Q: What does r2SCAN+rVV10 on r2SCAN geometries give for the recoil ejection of Hf from the surface of rearranged form of bare monoclinic HfO2(001), then modified (O replaced by 2 F: 0.9 per nm²) (kick along the outward normal to the Hf atom, which has 5 Hf-O and 1 Hf-F bonds to the surface and lies 1.20 Å below the highest atom, 1.06 nm² cell at 0 K) (remark: not checked against measurements)?
A: The unrelaxed removal energy of neutral Hf (all atoms fixed) is 25.12 eV.